Calculated properties

At the HSE06 + one-dimensional multiphonon theory level, Se on Si's site in zinc-blende SiGe in F-43m (an ordered alloy, net spin 1 μB at charge +1 and 0 μB at charge 0) (remark: from an extrapolated curve; other routes probably dominate; such values missed their lab check badly, and real capture can be far faster) shows a direct multiphonon electron capture cross-section at 300 K, charge state +1 of 5.7e-19 cm², a direct multiphonon electron capture cross-section at 150 K, charge state +1 of 1e-19 cm², a direct multiphonon electron capture cross-section at 450 K, charge state +1 of 2.7e-18 cm², an electron capture coefficient C$_n$ at 300 K by direct multiphonon capture, initial charge state +1 of 1.2e-11 cm³/s and a thermal activation energy of σ$_n$ near 300 K, electron capture at q = +1 of 0.09 eV.
At the HISS + one-dimensional multiphonon theory with HSE06 coupling level, interstitial Ta (Ta$_{\mathrm{i}}$) in monoclinic hafnium(IV) oxide (net spin moment: 1 μB for charge +4, 0 μB for charge +3) (remark: the spin is unsure; an unsure charge correction; other routes probably dominate; such values missed their lab check badly, and real capture can be far faster) shows a direct multiphonon electron capture cross-section at 300 K, charge state +4 of 4.9e-24 cm².
According to DD-r2SCAN + one-dimensional multiphonon theory with HSE06 coupling, interstitial Ag (Ag$_{\mathrm{i}}$) in alpha-quartz silicon(IV) oxide (overall spin moment 1 μB when the defect charge is 0, 0 μB when it is -1, metastable arrangement when it is -1) (remark: one charge is never the lowest (negative U); near or past the s-wave limit, so it only shows fast capture; such values missed their lab check badly, and real capture can be far faster) has a direct multiphonon electron capture cross-section at 300 K, charge state 0 of 3.8e-16 cm².
According to HSE06 + one-dimensional multiphonon theory, a Ca atom occupying an Al lattice site (Ca$_{\mathrm{Al}}$) in corundum (aluminum(III) oxide) (net spin moment: 3 μB for charge +2, 2 μB for charge +1) (remark: the spin is unsure; the carrier changes its orbital on the way; such values missed their lab check badly, and real capture can be far faster) has a direct MPE hole capture cross section at 300 K (initial charge +1) of 3e-21 cm², a direct MPE hole capture cross section at 150 K (initial charge +1) of 8.7e-23 cm², a direct MPE hole capture cross section at 450 K (initial charge +1) of 2.8e-20 cm², a nonradiative hole capture coefficient at 300 K, direct multiphonon emission, for a centre initially in charge state +1 of 2.4e-14 cm³/s and a thermal activation energy of σ$_p$ near 300 K, hole capture by the defect in charge state +1 of 0.15 eV.
At the HISS + one-dimensional multiphonon theory with HSE06 coupling level, a Ru atom occupying a Zr lattice site (Ru$_{\mathrm{Zr}}$) in monoclinic zirconium(IV) oxide in P2$_1$/c (net spin moment: 1 μB for charge -1, 0 μB for charge -2) (remark: depends on where the coupling is taken; such values missed their lab check badly, and real capture can be far faster) shows a direct multiphonon electron capture cross-section at 300 K, charge state -1 of 4.1e-21 cm².
At the HSE06 + one-dimensional multiphonon theory level, interstitial Mn (Mn$_{\mathrm{i}}$) in diamond cubic elemental silicon (net spin moment: 5 μB for charge +2, 4 μB for charge +1) (remark: the carrier changes its orbital on the way; from an extrapolated curve; other routes probably dominate; such values missed their lab check badly, and real capture can be far faster) shows a direct multiphonon electron capture cross-section at 300 K, charge state +2 of 1.2e-24 cm², a direct multiphonon electron capture cross-section at 450 K, charge state +2 of 1.1e-22 cm² and an electron capture coefficient C$_n$ at 300 K by direct multiphonon capture, initial charge state +2 of 2.5e-17 cm³/s.
According to HSE06 + one-dimensional multiphonon theory, interstitial Au (Au$_{\mathrm{i}}$) in beta-trisilicon tetranitride (net spin moment: 1 μB for charge 0, 0 μB for charge -1) (remark: other routes probably dominate; such values missed their lab check badly, and real capture can be far faster) has a direct MPE hole capture cross section at 300 K (initial charge -1) of 1.4e-24 cm², a direct MPE hole capture cross section at 450 K (initial charge -1) of 5.5e-24 cm², a nonradiative hole capture coefficient at 300 K, direct multiphonon emission, for a centre initially in charge state -1 of 1.6e-17 cm³/s and a thermal activation energy of σ$_p$ near 300 K, hole capture by the defect in charge state -1 of 0.06 eV.
According to r2SCAN + one-dimensional multiphonon theory with HSE06 coupling, a substitutional Co atom (Co$_{\mathrm{Ge}}$) in diamond-cubic germanium (net spin moment: 2 μB for charge -1, 3 μB for charge -2) (remark: depends on the cell's size; the carrier changes its orbital on the way; this level is far from its measurements; other routes probably dominate; such values missed their lab check badly, and real capture can be far faster) has a direct multiphonon electron capture cross-section at 300 K, charge state -1 of 3.4e-18 cm².
At the r2SCAN + one-dimensional multiphonon theory with HSE06 coupling level, Pt on Hf's site in HfZrO4 in Pc (net spin 1 μB at charge -3 and 0 μB at charge -4) (remark: it has rearranged away from the named sites; one charge is never the lowest (negative U); one vibration describes it poorly; the host also self-traps holes; other routes probably dominate; such values missed their lab check badly, and real capture can be far faster) shows a direct MPE hole capture cross section at 300 K (initial charge -4) of 2.4e-23 cm².
At the r2SCAN + one-dimensional multiphonon theory with HSE06 coupling level, interstitial F (F$_{\mathrm{i}}$) in indium gallium zinc oxide (InGaZnO$_4$) in P2/m (ordered-cation model, N↑ − N↓ equivalent to 1 μB at q = 0 and 0 μB at q = -1) (remark: other routes probably dominate; such values missed their lab check badly, and real capture can be far faster) shows a direct multiphonon electron capture cross-section at 300 K, charge state 0 of 5.5e-17 cm².
According to r2SCAN + one-dimensional multiphonon theory with HSE06 coupling, an O atom occupying a N lattice site (O$_{\mathrm{N}}$) in boron nitride (BN) in F-43m (net spin moment: 1 μB for charge 0, 0 μB for charge -1) (remark: one charge is never the lowest (negative U); from an extrapolated curve; other routes probably dominate; such values missed their lab check badly, and real capture can be far faster) has a direct MPE hole capture cross section at 300 K (initial charge -1) of 6.3e-23 cm².
According to HSE06 + one-dimensional multiphonon theory, a missing N atom (v$_{\mathrm{N}}$) in sinoite (disilicon dinitride oxide) (net spin moment: 0 μB for charge +1, 1 μB for charge 0) (remark: the same atoms are lower as another defect; depends on where the coupling is taken; such values missed their lab check badly, and real capture can be far faster) has a direct MPE hole capture cross section at 300 K (initial charge 0) of 3.6e-21 cm², a direct MPE hole capture cross section at 150 K (initial charge 0) of 1.3e-21 cm², a direct MPE hole capture cross section at 450 K (initial charge 0) of 1.2e-20 cm², a nonradiative hole capture coefficient at 300 K, direct multiphonon emission, for a centre initially in charge state 0 of 2.7e-14 cm³/s and a thermal activation energy of σ$_p$ near 300 K, hole capture by the defect in charge state 0 of 0.06 eV.
At the r2SCAN + one-dimensional multiphonon theory with HSE06 coupling level, a W atom occupying a Si lattice site (W$_{\mathrm{Si}}$) in 4H-carborundum in P6$_3$mc (at the k site of Si, total magnetic moment 1 μ_B for q = +1 and 2 μ_B for q = 0) (remark: from an extrapolated curve; other routes probably dominate; such values missed their lab check badly, and real capture can be far faster) shows a direct MPE hole capture cross section at 300 K (initial charge 0) of 1.5e-21 cm².
According to r2SCAN + one-dimensional multiphonon theory with HSE06 coupling, Tc on Ga's site in beta-Ga2O3 in C2/m (on the Ga site with 6 O neighbours at a mean 2.00 Å, net spin 3 μB at charge +1 and 2 μB at charge 0) (remark: from an extrapolated curve; other routes probably dominate; such values missed their lab check badly, and real capture can be far faster) has a direct multiphonon electron capture cross-section at 300 K, charge state +1 of 1.6e-17 cm².
At the HSE06 + one-dimensional multiphonon theory level, a Fe atom occupying an In lattice site (Fe$_{\mathrm{In}}$) in bixbyite diindium trioxide in Ia-3 (6-fold O-coordinated In site, mean distance 2.18 Å, total magnetic moment 3 μB for q = +2 and 4 μB for q = +1, metastable configuration for q = +1) (remark: a lower electronic state was found; the carrier changes its orbital on the way; the host also self-traps holes; the repulsion is overstated; such values missed their lab check badly, and real capture can be far faster) shows a direct MPE hole capture cross section at 300 K (initial charge +1) of 2.4e-21 cm², a direct MPE hole capture cross section at 150 K (initial charge +1) of 2.2e-23 cm², a direct MPE hole capture cross section at 450 K (initial charge +1) of 2.3e-20 cm², a nonradiative hole capture coefficient at 300 K, direct multiphonon emission, for a centre initially in charge state +1 of 1.3e-14 cm³/s and a thermal activation energy of σ$_p$ near 300 K, hole capture by the defect in charge state +1 of 0.16 eV.
At the HISS + one-dimensional multiphonon theory with HSE06 coupling level, a missing In atom (v$_{\mathrm{In}}$) in zinc-blende indium monophosphide (net spin moment: 2 μB for charge -1, 1 μB for charge -2) (remark: the same atoms are lower as another defect; the spin is unsure; the carrier changes its orbital on the way; from an extrapolated curve; other routes probably dominate; such values missed their lab check badly, and real capture can be far faster) shows a direct MPE hole capture cross section at 300 K (initial charge -2) of 3.3e-16 cm².
According to r2SCAN + one-dimensional multiphonon theory with HSE06 coupling, Y on Al's site next to a vacancy of Al in wurtzite AlN in P63mc (net spin 2 μB at charge -1 and 1 μB at charge -2, in a metastable form at charge -1) (remark: from an extrapolated curve; other routes probably dominate; such values missed their lab check badly, and real capture can be far faster) has a direct MPE hole capture cross section at 300 K (initial charge -2) of 9.6e-19 cm².
At the HSE06 + one-dimensional multiphonon theory level, a defect pair of a missing N atom and a missing Ga atom (v$_{\mathrm{N}}$–v$_{\mathrm{Ga}}$) in wurtzite gallium mononitride in P6$_3$mc (net spin moment: 1 μB for charge -1, 0 μB for charge -2) (remark: the carrier changes its orbital on the way; from an extrapolated curve; other routes probably dominate; such values missed their lab check badly, and real capture can be far faster) shows a direct MPE hole capture cross section at 300 K (initial charge -2) of 2.3e-19 cm², a direct MPE hole capture cross section at 150 K (initial charge -2) of 9.1e-20 cm², a direct MPE hole capture cross section at 450 K (initial charge -2) of 9.5e-19 cm², a nonradiative hole capture coefficient at 300 K, direct multiphonon emission, for a centre initially in charge state -2 of 2.3e-12 cm³/s and a thermal activation energy of σ$_p$ near 300 K, hole capture by the defect in charge state -2 of 0.07 eV.